Calculated properties

Crystal	Case	Method	Remark	Result
reaction Ru(CH3CH)Cp(CO)2* → RuCp(CO)2* + CH3CH* on Ru(10-11)	-	r2SCAN+rVV10//rev-vdW-DF2	the same calculation in rev-vdW-DF2 missed its lab check; the barrier may be far too high, as the path may not begin at the reactant's lowest pose	activation energy (E_a) relative to the adsorbed reactant state 0.59 eV
H2O* → OH* + H* on Mo(110) precovered with 10.7 O/nm²	1.12 nm² of surface per periodic cell	optB88-vdW//rev-vdW-DF2	the same calculation in rev-vdW-DF2 missed its lab check on clean surfaces' barriers; the layer rearranges into a lower form than its reference; the layer has a lower arrangement that the search missed; counts from the reactant's rearranged layer	activation energy (E_a) relative to the adsorbed reactant state 0.83 eV; E_a,rev (from separately adsorbed products) 1.77 eV